According to optB88-vdW//rev-vdW-DF2, Ru(cyclo[CCHCHCHCH]) adsorbed on Ru(0001) (remark: the same calculation in rev-vdW-DF2 missed its lab check) has a formation energy referenced to solid Ru and gas-phase CH4 and H2 of 5.46 eV.

At the RPBE//rev-vdW-DF2 level, Ti(CH3CH(CH2)CH3)CpCl2 adsorbed on Al-terminated Al3Ti(110) (remark: the same calculation in rev-vdW-DF2 missed its lab check) shows a formation energy relative to Ti(s), CH4(g), HCl(g) and H2(g) of 7.29 eV.

According to rev-vdW-DF2, H_ad on Cu(111) (remark: this method missed its lab check) has a formation energy E_f with respect to gaseous H2 of -0.20 eV.

At the RPBE//rev-vdW-DF2 level, Ni(cyclo[CCHCHCHCH])(CH2CHCH2) adsorbed on Al/Ni-terminated NiAl(110) (remark: the same calculation in rev-vdW-DF2 missed its lab check) shows a formation energy referenced to solid Ni and gas-phase CH4 and H2 of 11.13 eV.

According to rev-vdW-DF2, AlCpI adsorbed on Al/Ir-terminated IrAl(110) (remark: this method missed its lab check) has a formation energy relative to Al(s), CH4(g), HI(g) and H2(g) of 1.60 eV.

At the rev-vdW-DF2 level, CH2CH* on Co(0001) (remark: this method missed its lab check) shows a formation energy (reference species: CH4(g), H2(g)) of 1.78 eV.

At the optB88-vdW//rev-vdW-DF2 level, RuF adsorbed on CsCl-type RuSi(110) with Ru/Si termination (remark: the same calculation in rev-vdW-DF2 missed its lab check) shows a formation energy referenced to solid Ru and gas-phase HF and H2 of 0.74 eV.

According to hybrid DFT (HSE06), Cl on O's site in amorphous Ga-Zn oxide (Ga:Zn = 1:1) (at an O site originally bonded to Ga at 1.83 Å, Ga at 1.84 Å, Zn at 1.98 Å, Fermi level at the conduction band minimum, against ½Cl2 and ½O2) (remark: a learned potential made the glass; not checked against measurements; one site in one model; the ion has left its site, so it's more like an interstitial near a neutral vacancy) has a ΔEf (charge -1) of 2.88 eV.

According to RPBE//rev-vdW-DF2, Nb(CH3NCH2)(N(CH3)2)* on Si-terminated NbSi2(10-12) (remark: the same calculation in rev-vdW-DF2 missed its lab check) has a formation energy relative to Nb(s), CH4(g), NH3(g) and H2(g) of 3.80 eV.

According to DFT (r2SCAN), interstitial molecular N2 in amorphous In-Ga-Zn-O with In:Ga:Zn of 2:1:3 (at a site beside a void where it rests at charge 0 as an N2 molecule, with N bonded to Zn at 2.48 Å, and N bonded to Zn at 2.41 Å, Fermi level at the conduction band minimum, against N2 gas) (remark: a learned potential made the glass; not checked against measurements; without dispersion; one site in one model) has a ΔEf (charge 0) of 1.07 eV.

According to hybrid DFT (HSE06), interstitial hydrogen in amorphous InGaZnO4 quenched at 3 K/ps (mean over 3 sites with 2 In around the hydroxyl's O, Fermi level at the conduction band minimum, against ½H2) (remark: a learned potential made the glass; not checked against measurements) has a ΔEf (charge +1) of -0.73 eV.

According to rev-vdW-DF2, SiH2SiH2 adsorbed on Si-terminated hexagonal MoSi2(10-11) (remark: this method missed its lab check; some starts fell apart, so it may be short-lived) has a formation energy (reference species: SiH4(g), H2(g)) of -1.29 eV.

According to HISS, oxygen vacancy near the GeO2/Ge(001) interface (0.8 Å into the Ge from interface 2, at a site bonded to 2 Ge, Fermi level at the VBM of Ge, against O2 molecules) (remark: one site in one model; not converged with the cell's size; not checked against measurements) has a ΔEf, charge state -1 of 4.42 eV and a ΔEf, charge state -2 of 5.66 eV.

At the hybrid DFT (HSE06) level, one excess H2O in molecular or dissociated (2 OH) form in a-InGaZnO (In/Ga/Zn = 1/1/4) (at a site beside a void where it rests at charge 0 as two hydroxyls, with O bonded to In at 2.12 Å, In at 2.23 Å, and O bonded to Zn at 1.97 Å, In at 2.20 Å, Zn at 2.43 Å, Fermi level at the conduction band minimum, against water vapour) (remark: a learned potential made the glass; not checked against measurements, and a related check on crystals missed; without dispersion; one site in one model; includes a lasting rearrangement of the glass) shows a ΔEf (charge 0) of -1.20 eV.

According to hybrid DFT (HSE06), an O vacancy near the interface of Hf0.5Zr0.5O2 on SiO2 on Si(001) (3.7 Å into the amorphous Hf0.5Zr0.5O2 from interface 3, the second interface of SiO2 with Hf0.5Zr0.5O2, at a site bonded to 2 Hf + 1 Zr, Fermi level at the VBM of Si, against O2 molecules) (remark: one site in one model; not converged with the cell's size; not checked against measurements) has a ΔEf, charge state +1 of 5.68 eV.

According to rev-vdW-DF2, Al(N(CH3)3) adsorbed on Al/Rh-terminated RhAl(110) (remark: this method missed its lab check) has a formation energy relative to Al(s), CH4(g), NH3(g) and H2(g) of 0.55 eV.